Relaxed structures from a DFT study of the reaction TiCl3* → TiCl2* + Cl* (further dissociation; following TiCl4 → TiCl3* + Cl*; the grafted Ti is bonded to three Al of the surface) on bare Al(111)

They can include metastable forms and reference structures, such as a clean host or a free molecule. Learned potentials proposed many of the starting structures, and made any amorphous part.

A slab (Al64Cl4Ti), relaxed in r2SCAN+rVV10 with the first 32 atoms held:
69
Lattice="11.281 0 0 -5.6405 9.7696 0 0 0 22.5" pbc="T T F"
Al 0 1.628 6
Al 2.82 1.628 6
Al 5.641 1.628 6
Al 8.461 1.628 6
Al -1.41 4.071 6
Al 1.41 4.071 6
Al 4.23 4.071 6
Al 7.051 4.071 6
Al -2.82 6.513 6
Al 0 6.513 6
Al 2.82 6.513 6
Al 5.641 6.513 6
Al -4.23 8.956 6
Al -1.41 8.956 6
Al 1.41 8.956 6
Al 4.23 8.956 6
Al 1.41 0.814 8.303
Al 4.23 0.814 8.303
Al 7.051 0.814 8.303
Al 9.871 0.814 8.303
Al 0 3.257 8.303
Al 2.82 3.257 8.303
Al 5.64 3.257 8.303
Al 8.461 3.257 8.303
Al -1.41 5.699 8.303
Al 1.41 5.699 8.303
Al 4.23 5.699 8.303
Al 7.051 5.699 8.303
Al -2.82 8.141 8.303
Al 0 8.141 8.303
Al 2.82 8.141 8.303
Al 5.641 8.141 8.303
Al 8.46 0 10.549
Al 1.4 2.449 10.543
Al 1.41 7.328 10.549
Al 2.826 0.005 10.594
Al 4.229 2.435 10.594
Al 7.031 2.441 10.58
Al -1.424 2.473 10.586
Al -2.803 4.875 10.594
Al -0.033 4.882 10.587
Al 2.837 4.892 10.555
Al 5.651 4.883 10.59
Al -4.224 7.32 10.59
Al -1.419 7.345 10.58
Al 4.245 7.319 10.58
Al 5.643 9.752 10.555
Al 5.597 0.025 10.654
Al -0.065 1.573 12.786
Al 1.425 4.155 12.787
Al 1.457 8.928 12.813
Al 8.425 1.603 12.858
Al 2.676 1.711 12.865
Al 7.086 4.048 12.902
Al 4.284 4.083 12.872
Al -2.785 6.493 12.903
Al 2.854 6.518 12.867
Al 5.672 6.495 12.905
Al 0.004 6.556 12.858
Al -4.214 8.903 12.873
Al 4.243 8.925 12.869
Al 5.62 1.643 13.022
Al -1.434 8.965 13.023
Al -1.354 4.039 13.169
Cl 4.85 0.455 15.017
Ti 0.923 2.727 15.07
Cl -1.081 3.886 15.565
Cl 0.785 0.686 15.991
Cl 2.604 3.89 15.993

A slab (Al64Cl4Ti), relaxed in r2SCAN+rVV10 with the first 32 atoms held:
69
Lattice="11.281 0 0 -5.6405 9.7696 0 0 0 22.5" pbc="T T F"
Al 0 1.628 6
Al 2.82 1.628 6
Al 5.641 1.628 6
Al 8.461 1.628 6
Al -1.41 4.071 6
Al 1.41 4.071 6
Al 4.23 4.071 6
Al 7.051 4.071 6
Al -2.82 6.513 6
Al 0 6.513 6
Al 2.82 6.513 6
Al 5.641 6.513 6
Al -4.23 8.956 6
Al -1.41 8.956 6
Al 1.41 8.956 6
Al 4.23 8.956 6
Al 1.41 0.814 8.303
Al 4.23 0.814 8.303
Al 7.051 0.814 8.303
Al 9.871 0.814 8.303
Al 0 3.257 8.303
Al 2.82 3.257 8.303
Al 5.64 3.257 8.303
Al 8.461 3.257 8.303
Al -1.41 5.699 8.303
Al 1.41 5.699 8.303
Al 4.23 5.699 8.303
Al 7.051 5.699 8.303
Al -2.82 8.141 8.303
Al 0 8.141 8.303
Al 2.82 8.141 8.303
Al 5.641 8.141 8.303
Al 8.462 0 10.549
Al 4.241 2.449 10.543
Al 4.231 7.328 10.549
Al 2.815 0.005 10.594
Al -1.391 2.441 10.58
Al 1.412 2.435 10.593
Al 7.065 2.473 10.587
Al -0.01 4.883 10.59
Al 2.804 4.892 10.555
Al 5.674 4.882 10.586
Al 8.443 4.875 10.594
Al -4.221 7.345 10.58
Al -1.417 7.32 10.59
Al 1.396 7.319 10.58
Al -0.002 9.752 10.555
Al 0.044 0.025 10.655
Al 5.706 1.573 12.787
Al 4.216 4.156 12.787
Al 4.183 8.928 12.814
Al 8.496 1.602 12.858
Al 2.965 1.712 12.865
Al -1.445 4.047 12.902
Al 1.356 4.083 12.873
Al -2.856 6.492 12.902
Al -0.032 6.494 12.905
Al 2.787 6.518 12.867
Al 5.637 6.556 12.858
Al -1.427 8.902 12.873
Al 1.397 8.925 12.868
Al 0.022 1.643 13.021
Al -4.206 8.966 13.023
Al 6.994 4.037 13.17
Cl 0.792 0.454 15.017
Ti 4.722 2.729 15.071
Cl 6.728 3.885 15.565
Cl 4.855 0.69 15.996
Cl 3.04 3.892 15.994

A slab (Al64Cl4Ti), relaxed in r2SCAN+rVV10 with the first 32 atoms held:
69
Lattice="11.281 0 0 -5.6405 9.7696 0 0 0 22.5" pbc="T T F"
Al 0 1.628 6
Al 2.82 1.628 6
Al 5.641 1.628 6
Al 8.461 1.628 6
Al -1.41 4.071 6
Al 1.41 4.071 6
Al 4.23 4.071 6
Al 7.051 4.071 6
Al -2.82 6.513 6
Al 0 6.513 6
Al 2.82 6.513 6
Al 5.641 6.513 6
Al -4.23 8.956 6
Al -1.41 8.956 6
Al 1.41 8.956 6
Al 4.23 8.956 6
Al 1.41 0.814 8.303
Al 4.23 0.814 8.303
Al 7.051 0.814 8.303
Al 9.871 0.814 8.303
Al 0 3.257 8.303
Al 2.82 3.257 8.303
Al 5.64 3.257 8.303
Al 8.461 3.257 8.303
Al -1.41 5.699 8.303
Al 1.41 5.699 8.303
Al 4.23 5.699 8.303
Al 7.051 5.699 8.303
Al -2.82 8.141 8.303
Al 0 8.141 8.303
Al 2.82 8.141 8.303
Al 5.641 8.141 8.303
Al -1.41 7.304 10.549
Al 1.417 7.338 10.541
Al -2.824 9.758 10.54
Al 0.017 0.015 10.592
Al 5.647 0.038 10.582
Al 8.47 0.024 10.588
Al 7.033 2.442 10.606
Al -1.413 2.454 10.592
Al 1.402 2.472 10.562
Al 4.255 2.458 10.6
Al 0.013 4.876 10.578
Al 2.825 4.859 10.647
Al 5.636 4.883 10.587
Al 8.456 4.88 10.575
Al -4.216 7.333 10.593
Al 4.255 7.348 10.558
Al 2.787 1.588 12.738
Al 0.029 6.494 12.85
Al 2.838 6.603 12.799
Al -1.379 8.877 12.767
Al 8.425 1.641 12.908
Al -0.034 1.671 12.881
Al -1.414 4.067 12.906
Al 7.009 4.051 12.908
Al -2.823 6.446 12.863
Al 5.648 6.534 12.898
Al -4.19 8.947 12.947
Al 1.42 8.976 12.856
Al 4.268 8.998 12.9
Al 1.394 4.09 13.014
Al 4.225 4.109 12.999
Al 5.566 1.6 13.182
Cl 2.78 4.166 15.002
Ti 3.196 0.111 15.077
Cl 5.154 1.39 15.546
Cl -1.984 7.878 15.978
Cl 1.358 0.925 16.058

A slab (Al64Cl4Ti), relaxed in r2SCAN+rVV10 with the first 32 atoms held:
69
Lattice="11.281 0 0 -5.6405 9.7696 0 0 0 22.5" pbc="T T F"
Al 0 1.628 6
Al 2.82 1.628 6
Al 5.64 1.628 6
Al 8.461 1.628 6
Al -1.41 4.071 6
Al 1.41 4.071 6
Al 4.23 4.071 6
Al 7.051 4.071 6
Al -2.82 6.513 6
Al 0 6.513 6
Al 2.82 6.513 6
Al 5.64 6.513 6
Al -4.23 8.956 6
Al -1.41 8.956 6
Al 1.41 8.956 6
Al 4.23 8.956 6
Al 1.41 0.814 8.303
Al 4.23 0.814 8.303
Al 7.051 0.814 8.303
Al 9.871 0.814 8.303
Al 0 3.257 8.303
Al 2.82 3.257 8.303
Al 5.64 3.257 8.303
Al 8.461 3.257 8.303
Al -1.41 5.699 8.303
Al 1.41 5.699 8.303
Al 4.23 5.699 8.303
Al 7.051 5.699 8.303
Al -2.82 8.141 8.303
Al 0 8.141 8.303
Al 2.82 8.141 8.303
Al 5.64 8.141 8.303
Al 5.654 0.008 10.514
Al 2.786 0.035 10.553
Al 8.468 0.01 10.566
Al 11.278 0.003 10.576
Al 4.209 2.42 10.598
Al 7.063 2.444 10.565
Al -1.396 2.451 10.566
Al 1.431 2.469 10.635
Al 0.033 4.89 10.634
Al 2.79 4.868 10.616
Al 5.629 4.872 10.576
Al 8.461 4.88 10.576
Al -1.397 7.28 10.553
Al 1.379 7.321 10.598
Al 4.214 7.324 10.576
Al 7.038 7.32 10.557
Al -1.464 8.924 12.652
Al 5.692 1.627 12.838
Al -2.861 6.496 12.845
Al -4.264 8.93 12.843
Al 1.435 9.002 12.838
Al 0.029 1.62 12.867
Al 8.538 1.673 12.854
Al 4.232 4.04 12.872
Al -1.403 4.1 12.866
Al 7.052 4.064 12.884
Al 2.796 6.53 12.873
Al 5.62 6.501 12.877
Al 4.226 8.961 12.885
Al 2.858 1.568 13.143
Al -0.033 6.576 13.14
Al 1.418 4.077 13.271
Ti -0.246 9.628 14.973
Cl 3.39 1.002 15.51
Cl 1.315 4.02 15.456
Cl -0.253 7.322 15.511
Cl 7.044 0.828 16.118

A slab (Al64Cl4Ti), relaxed in r2SCAN+rVV10 with the first 32 atoms held:
69
Lattice="11.281 0 0 -5.6405 9.7696 0 0 0 22.5" pbc="T T F"
Al 0 1.628 6
Al 2.82 1.628 6
Al 5.64 1.628 6
Al 8.461 1.628 6
Al -1.41 4.071 6
Al 1.41 4.071 6
Al 4.23 4.071 6
Al 7.051 4.071 6
Al -2.82 6.513 6
Al 0 6.513 6
Al 2.82 6.513 6
Al 5.64 6.513 6
Al -4.23 8.956 6
Al -1.41 8.956 6
Al 1.41 8.956 6
Al 4.23 8.956 6
Al 1.41 0.814 8.303
Al 4.23 0.814 8.303
Al 7.051 0.814 8.303
Al 9.871 0.814 8.303
Al 0 3.257 8.303
Al 2.82 3.257 8.303
Al 5.64 3.257 8.303
Al 8.461 3.257 8.303
Al -1.41 5.699 8.303
Al 1.41 5.699 8.303
Al 4.23 5.699 8.303
Al 7.051 5.699 8.303
Al -2.82 8.141 8.303
Al 0 8.141 8.303
Al 2.82 8.141 8.303
Al 5.64 8.141 8.303
Al 0.003 0.02 10.57
Al 2.817 0.017 10.578
Al 8.436 -0.001 10.59
Al -1.413 2.447 10.574
Al 1.417 2.485 10.606
Al 4.245 2.467 10.552
Al 7.062 2.474 10.574
Al -2.81 4.899 10.592
Al 0.029 4.852 10.579
Al 2.816 4.868 10.588
Al 5.663 4.876 10.648
Al -4.203 7.349 10.563
Al -1.41 7.331 10.573
Al 1.421 7.348 10.577
Al 4.247 7.336 10.552
Al 0.008 9.742 10.575
Al 5.656 1.577 12.764
Al 0.06 6.399 12.768
Al 2.88 6.508 12.832
Al 5.691 6.6 12.82
Al -0.029 1.63 12.874
Al 8.416 1.603 12.882
Al 2.833 1.672 12.858
Al -1.427 4.02 12.882
Al -2.773 6.553 12.95
Al -4.275 9.017 12.871
Al -1.488 9.039 12.873
Al 4.179 8.968 12.867
Al 4.269 4.083 12.972
Al 7.084 4.11 13.019
Al 1.333 8.877 13.14
Al 1.437 4.042 13.28
Ti -0.824 7.556 14.92
Cl 5.697 4 14.997
Cl 1.45 4.153 15.467
Cl 1.088 8.675 15.634
Cl -2.497 6.67 16.113

A slab (Al64Cl4Ti, net moment 1.1 μB), relaxed in r2SCAN+rVV10 with the first 32 atoms held:
69
Lattice="11.281 0 0 -5.6405 9.7696 0 0 0 22.5" pbc="T T F"
Al 0 1.628 6
Al 2.82 1.628 6
Al 5.64 1.628 6
Al 8.461 1.628 6
Al -1.41 4.071 6
Al 1.41 4.071 6
Al 4.23 4.071 6
Al 7.051 4.071 6
Al -2.82 6.513 6
Al 0 6.513 6
Al 2.82 6.513 6
Al 5.64 6.513 6
Al -4.23 8.956 6
Al -1.41 8.956 6
Al 1.41 8.956 6
Al 4.23 8.956 6
Al 1.41 0.814 8.303
Al 4.23 0.814 8.303
Al 7.051 0.814 8.303
Al 9.871 0.814 8.303
Al 0 3.257 8.303
Al 2.82 3.257 8.303
Al 5.64 3.257 8.303
Al 8.461 3.257 8.303
Al -1.41 5.699 8.303
Al 1.41 5.699 8.303
Al 4.23 5.699 8.303
Al 7.051 5.699 8.303
Al -2.82 8.141 8.303
Al 0 8.141 8.303
Al 2.82 8.141 8.303
Al 5.64 8.141 8.303
Al 0 0.02 10.573
Al 2.811 0.02 10.574
Al 9.865 2.444 10.576
Al 1.418 2.483 10.607
Al 4.243 2.47 10.553
Al 7.06 2.471 10.573
Al 0.03 4.849 10.576
Al -2.816 4.895 10.59
Al 2.818 4.869 10.586
Al -4.211 7.347 10.565
Al -1.415 7.327 10.564
Al 4.247 7.338 10.554
Al 1.424 7.35 10.569
Al 0.013 9.746 10.569
Al 2.797 9.768 10.59
Al 5.662 4.874 10.652
Al 0.057 6.414 12.748
Al 5.652 1.573 12.761
Al 2.88 6.51 12.823
Al 5.689 6.601 12.828
Al -1.48 9.023 12.847
Al -0.025 1.632 12.876
Al 8.416 1.605 12.883
Al 2.83 1.676 12.854
Al -1.43 4.019 12.871
Al -4.272 9.013 12.871
Al 4.183 8.971 12.873
Al 4.263 4.084 12.975
Al 7.083 4.107 13.022
Al -2.777 6.547 12.958
Al 1.343 8.882 13.151
Al 1.433 4.052 13.272
Cl 5.688 3.995 14.996
Ti -0.837 7.541 14.954
Cl 1.4 4.228 15.457
Cl 1.103 8.701 15.613
Cl -2.506 6.612 16.137

A slab (Al64Cl4Ti), relaxed in r2SCAN+rVV10 with the first 32 atoms held:
69
Lattice="11.281 0 0 -5.6405 9.7696 0 0 0 22.5" pbc="T T F"
Al 0 1.628 6
Al 2.82 1.628 6
Al 5.64 1.628 6
Al 8.461 1.628 6
Al -1.41 4.071 6
Al 1.41 4.071 6
Al 4.23 4.071 6
Al 7.051 4.071 6
Al -2.82 6.513 6
Al 0 6.513 6
Al 2.82 6.513 6
Al 5.64 6.513 6
Al -4.23 8.956 6
Al -1.41 8.956 6
Al 1.41 8.956 6
Al 4.23 8.956 6
Al 1.41 0.814 8.303
Al 4.23 0.814 8.303
Al 7.051 0.814 8.303
Al 9.871 0.814 8.303
Al 0 3.257 8.303
Al 2.82 3.257 8.303
Al 5.64 3.257 8.303
Al 8.461 3.257 8.303
Al -1.41 5.699 8.303
Al 1.41 5.699 8.303
Al 4.23 5.699 8.303
Al 7.051 5.699 8.303
Al -2.82 8.141 8.303
Al 0 8.141 8.303
Al 2.82 8.141 8.303
Al 5.64 8.141 8.303
Al -1.403 2.443 10.55
Al -0.004 0.01 10.573
Al 2.822 0.02 10.603
Al 8.435 0.014 10.578
Al 4.208 2.434 10.567
Al 1.435 2.463 10.63
Al 7.071 2.486 10.576
Al 0.022 4.866 10.589
Al 2.784 4.881 10.593
Al 5.657 4.871 10.585
Al 8.429 4.874 10.587
Al -1.418 7.312 10.568
Al 1.386 7.344 10.559
Al 4.209 7.334 10.565
Al 7.043 7.336 10.55
Al -0.009 9.764 10.561
Al 5.711 1.716 12.757
Al -1.404 4.047 12.828
Al 4.212 4.084 12.821
Al -2.852 6.485 12.847
Al -0.008 6.465 12.833
Al 5.618 6.531 12.839
Al 2.791 6.556 12.845
Al 0.046 1.606 12.867
Al 8.512 1.648 12.852
Al -1.46 8.825 12.859
Al -4.257 8.938 12.858
Al 1.366 8.98 12.92
Al 4.199 8.966 12.865
Al 2.933 1.556 13.162
Al 1.439 4.038 13.211
Al 7.061 4.097 13.241
Ti 5.207 0.324 14.903
Cl 6.988 4.047 15.425
Cl 1.238 4.288 15.375
Cl 3.28 1.391 15.627
Cl 1.168 9.071 16.081

A slab (Al64Cl4Ti, net moment 1 μB), relaxed in r2SCAN+rVV10 with the first 32 atoms held:
69
Lattice="11.281 0 0 -5.6405 9.7696 0 0 0 22.5" pbc="T T F"
Al 0 1.628 6
Al 2.82 1.628 6
Al 5.64 1.628 6
Al 8.461 1.628 6
Al -1.41 4.071 6
Al 1.41 4.071 6
Al 4.23 4.071 6
Al 7.051 4.071 6
Al -2.82 6.513 6
Al 0 6.513 6
Al 2.82 6.513 6
Al 5.64 6.513 6
Al -4.23 8.956 6
Al -1.41 8.956 6
Al 1.41 8.956 6
Al 4.23 8.956 6
Al 1.41 0.814 8.303
Al 4.23 0.814 8.303
Al 7.051 0.814 8.303
Al 9.871 0.814 8.303
Al 0 3.257 8.303
Al 2.82 3.257 8.303
Al 5.64 3.257 8.303
Al 8.461 3.257 8.303
Al -1.41 5.699 8.303
Al 1.41 5.699 8.303
Al 4.23 5.699 8.303
Al 7.051 5.699 8.303
Al -2.82 8.141 8.303
Al 0 8.141 8.303
Al 2.82 8.141 8.303
Al 5.64 8.141 8.303
Al -0.002 0.009 10.576
Al 2.815 0.023 10.6
Al 8.44 0.01 10.579
Al -1.402 2.442 10.55
Al 4.206 2.436 10.565
Al 1.435 2.463 10.629
Al 7.07 2.489 10.574
Al 0.023 4.864 10.592
Al 2.786 4.882 10.592
Al 5.656 4.876 10.584
Al 8.43 4.875 10.587
Al -1.418 7.309 10.563
Al 1.389 7.34 10.561
Al 4.212 7.336 10.567
Al 7.04 7.334 10.552
Al -0.004 9.764 10.555
Al 5.703 1.708 12.747
Al 8.517 1.645 12.843
Al -1.403 4.047 12.828
Al 4.21 4.085 12.821
Al -2.851 6.483 12.845
Al -0.007 6.472 12.83
Al 5.621 6.527 12.844
Al 2.791 6.554 12.845
Al -1.456 8.841 12.837
Al 0.046 1.606 12.868
Al -4.257 8.934 12.859
Al 1.368 8.982 12.931
Al 4.202 8.962 12.874
Al 2.921 1.561 13.175
Al 1.438 4.044 13.22
Al 7.058 4.094 13.241
Ti 5.221 0.317 14.941
Cl 6.973 3.969 15.423
Cl 1.215 4.292 15.382
Cl 3.247 1.387 15.611
Cl 1.213 9.082 16.103

A slab (Al64Cl4Ti), relaxed in r2SCAN+rVV10 with the first 32 atoms held:
69
Lattice="11.281 0 0 -5.6405 9.7696 0 0 0 22.5" pbc="T T F"
Al 0 1.628 6
Al 2.82 1.628 6
Al 5.64 1.628 6
Al 8.461 1.628 6
Al -1.41 4.071 6
Al 1.41 4.071 6
Al 4.23 4.071 6
Al 7.051 4.071 6
Al -2.82 6.513 6
Al 0 6.513 6
Al 2.82 6.513 6
Al 5.64 6.513 6
Al -4.23 8.956 6
Al -1.41 8.956 6
Al 1.41 8.956 6
Al 4.23 8.956 6
Al 1.41 0.814 8.303
Al 4.23 0.814 8.303
Al 7.051 0.814 8.303
Al 9.871 0.814 8.303
Al 0 3.257 8.303
Al 2.82 3.257 8.303
Al 5.64 3.257 8.303
Al 8.461 3.257 8.303
Al -1.41 5.699 8.303
Al 1.41 5.699 8.303
Al 4.23 5.699 8.303
Al 7.051 5.699 8.303
Al -2.82 8.141 8.303
Al 0 8.141 8.303
Al 2.82 8.141 8.303
Al 5.64 8.141 8.303
Al 5.636 4.883 10.539
Al -4.229 7.326 10.537
Al 2.813 0.022 10.594
Al 5.618 0.013 10.564
Al -1.404 2.436 10.573
Al 4.215 2.433 10.592
Al 7.062 2.441 10.574
Al 1.437 2.463 10.629
Al -2.809 4.878 10.563
Al 0.031 4.862 10.602
Al 2.786 4.895 10.593
Al -1.409 7.311 10.567
Al 1.408 7.342 10.577
Al 4.19 7.352 10.646
Al 2.812 9.767 10.595
Al 5.623 9.768 10.568
Al 4.224 4.115 12.834
Al 0.011 6.478 12.849
Al 5.689 6.484 12.79
Al -1.506 8.822 12.838
Al -4.277 8.916 12.839
Al 0.039 1.602 12.877
Al 8.511 1.637 12.89
Al 5.703 1.769 12.857
Al -1.389 4.045 12.855
Al 7.087 4.088 12.858
Al -2.821 6.462 12.865
Al 1.266 9.045 12.868
Al 2.803 6.548 12.966
Al 4.213 8.972 12.999
Al 2.903 1.575 13.105
Al 1.438 4.049 13.244
Ti 5.057 0.31 14.937
Cl 3.562 7.724 14.965
Cl 1.307 4.357 15.411
Cl 3.108 1.351 15.598
Cl 0.816 9.267 16.443

A slab (Al64Cl4Ti, net moment 0.9 μB), relaxed in r2SCAN+rVV10 with the first 32 atoms held:
69
Lattice="11.281 0 0 -5.6405 9.7696 0 0 0 22.5" pbc="T T F"
Al 0 1.628 6
Al 2.82 1.628 6
Al 5.64 1.628 6
Al 8.461 1.628 6
Al -1.41 4.071 6
Al 1.41 4.071 6
Al 4.23 4.071 6
Al 7.051 4.071 6
Al -2.82 6.513 6
Al 0 6.513 6
Al 2.82 6.513 6
Al 5.64 6.513 6
Al -4.23 8.956 6
Al -1.41 8.956 6
Al 1.41 8.956 6
Al 4.23 8.956 6
Al 1.41 0.814 8.303
Al 4.23 0.814 8.303
Al 7.051 0.814 8.303
Al 9.871 0.814 8.303
Al 0 3.257 8.303
Al 2.82 3.257 8.303
Al 5.64 3.257 8.303
Al 8.461 3.257 8.303
Al -1.41 5.699 8.303
Al 1.41 5.699 8.303
Al 4.23 5.699 8.303
Al 7.051 5.699 8.303
Al -2.82 8.141 8.303
Al 0 8.141 8.303
Al 2.82 8.141 8.303
Al 5.64 8.141 8.303
Al 5.636 4.886 10.54
Al 7.049 7.324 10.537
Al 2.808 0.026 10.587
Al 5.625 0.01 10.557
Al -1.401 2.436 10.577
Al 4.21 2.437 10.586
Al 7.066 2.446 10.57
Al 1.437 2.463 10.63
Al -2.81 4.877 10.568
Al 0.031 4.861 10.602
Al 2.786 4.895 10.594
Al -1.41 7.306 10.563
Al 1.411 7.341 10.578
Al 4.19 7.353 10.649
Al 2.815 9.766 10.596
Al 5.623 9.768 10.57
Al 5.691 1.758 12.832
Al 4.221 4.114 12.834
Al 0.012 6.484 12.847
Al 5.689 6.483 12.793
Al -1.5 8.839 12.812
Al -4.277 8.916 12.836
Al 0.035 1.601 12.882
Al 8.507 1.636 12.89
Al -1.391 4.047 12.859
Al 7.083 4.087 12.861
Al -2.822 6.466 12.866
Al 1.271 9.045 12.873
Al 2.802 6.549 12.971
Al 4.212 8.973 13.008
Al 2.893 1.578 13.124
Al 1.435 4.058 13.252
Ti 5.089 0.295 14.969
Cl 3.573 7.729 14.971
Cl 1.291 4.341 15.42
Cl 3.103 1.342 15.584
Cl 0.837 9.275 16.501

A slab (Al64Cl4Ti), relaxed in r2SCAN+rVV10 with the first 32 atoms held:
69
Lattice="11.281 0 0 -5.6405 9.7696 0 0 0 22.5" pbc="T T F"
Al 0 1.628 6
Al 2.82 1.628 6
Al 5.64 1.628 6
Al 8.461 1.628 6
Al -1.41 4.071 6
Al 1.41 4.071 6
Al 4.23 4.071 6
Al 7.051 4.071 6
Al -2.82 6.513 6
Al 0 6.513 6
Al 2.82 6.513 6
Al 5.64 6.513 6
Al -4.23 8.956 6
Al -1.41 8.956 6
Al 1.41 8.956 6
Al 4.23 8.956 6
Al 1.41 0.814 8.303
Al 4.23 0.814 8.303
Al 7.051 0.814 8.303
Al 9.871 0.814 8.303
Al 0 3.257 8.303
Al 2.82 3.257 8.303
Al 5.64 3.257 8.303
Al 8.461 3.257 8.303
Al -1.41 5.699 8.303
Al 1.41 5.699 8.303
Al 4.23 5.699 8.303
Al 7.051 5.699 8.303
Al -2.82 8.141 8.303
Al 0 8.141 8.303
Al 2.82 8.141 8.303
Al 5.64 8.141 8.303
Al 8.471 0.004 10.577
Al 4.234 2.411 10.565
Al 7.052 2.416 10.58
Al 9.871 2.438 10.56
Al 1.402 2.473 10.579
Al 0.034 4.895 10.627
Al 2.796 4.857 10.598
Al 5.643 4.862 10.569
Al 8.462 4.873 10.569
Al -4.23 7.349 10.579
Al -1.392 7.304 10.572
Al 1.392 7.327 10.596
Al 4.224 7.314 10.554
Al -5.618 9.748 10.588
Al -2.873 9.766 10.566
Al 0.009 9.766 10.563
Al -1.538 8.966 12.744
Al -0.006 1.647 12.828
Al 2.78 1.649 12.818
Al 4.253 4.029 12.847
Al -2.851 6.489 12.824
Al 2.828 6.499 12.844
Al 5.634 6.489 12.84
Al 4.265 8.946 12.85
Al 5.649 1.573 12.925
Al 8.51 1.665 12.876
Al 7.043 4.031 12.878
Al -1.401 4.117 12.858
Al 1.541 8.983 12.878
Al 1.402 4.113 13.227
Al -0.01 6.643 13.152
Al -4.268 8.949 13.263
Ti -0.113 9.22 14.904
Cl 1.509 3.842 15.392
Cl -4.142 8.94 15.444
Cl -0.143 7.013 15.615
Cl 5.54 1.357 16.071

A slab (Al64Cl4Ti, net moment 1 μB), relaxed in r2SCAN+rVV10 with the first 32 atoms held:
69
Lattice="11.281 0 0 -5.6405 9.7696 0 0 0 22.5" pbc="T T F"
Al 0 1.628 6
Al 2.82 1.628 6
Al 5.64 1.628 6
Al 8.461 1.628 6
Al -1.41 4.071 6
Al 1.41 4.071 6
Al 4.23 4.071 6
Al 7.051 4.071 6
Al -2.82 6.513 6
Al 0 6.513 6
Al 2.82 6.513 6
Al 5.64 6.513 6
Al -4.23 8.956 6
Al -1.41 8.956 6
Al 1.41 8.956 6
Al 4.23 8.956 6
Al 1.41 0.814 8.303
Al 4.23 0.814 8.303
Al 7.051 0.814 8.303
Al 9.871 0.814 8.303
Al 0 3.257 8.303
Al 2.82 3.257 8.303
Al 5.64 3.257 8.303
Al 8.461 3.257 8.303
Al -1.41 5.699 8.303
Al 1.41 5.699 8.303
Al 4.23 5.699 8.303
Al 7.051 5.699 8.303
Al -2.82 8.141 8.303
Al 0 8.141 8.303
Al 2.82 8.141 8.303
Al 5.64 8.141 8.303
Al 5.649 0.003 10.556
Al 8.475 0.005 10.572
Al -1.409 2.441 10.562
Al 4.235 2.417 10.564
Al 7.052 2.421 10.581
Al 1.401 2.476 10.58
Al 0.033 4.897 10.627
Al 2.796 4.858 10.6
Al 5.644 4.863 10.57
Al 8.462 4.873 10.572
Al -4.233 7.347 10.579
Al -1.392 7.3 10.566
Al 1.393 7.322 10.594
Al 4.228 7.312 10.555
Al -5.62 9.747 10.589
Al -2.875 9.765 10.564
Al -1.522 8.962 12.729
Al -0.007 1.648 12.829
Al 2.784 1.65 12.811
Al 4.256 4.033 12.849
Al -2.849 6.487 12.822
Al 2.83 6.502 12.847
Al 5.636 6.489 12.845
Al 4.263 8.945 12.849
Al 5.647 1.578 12.94
Al 8.506 1.663 12.871
Al 7.045 4.033 12.883
Al -1.4 4.116 12.863
Al 1.522 8.981 12.857
Al 1.405 4.114 13.227
Al -0.011 6.636 13.171
Al -4.263 8.951 13.245
Ti -0.12 9.234 14.942
Cl 1.529 3.824 15.389
Cl -4.079 8.933 15.424
Cl -0.142 6.987 15.605
Cl 5.519 1.383 16.102
